At the DFT (PBEsol) level, Al2Ga3Sb3Se3 (Pmm2) shows a mixing energy relative to Al5Sb3Se3 and Ga5Sb3Se3 in the Pmm2 structure of 20.49 meV per atom. According to MS0, orthorhombic Ga4AlSb3Se3 (Pmm2, #25) (remark: doubtful: it includes the strain energy of another functional's geometry) has a mixing energy relative to Al5Sb3Se3 and Ga5Sb3Se3 in the Pmm2 structure of 29.91 meV per atom.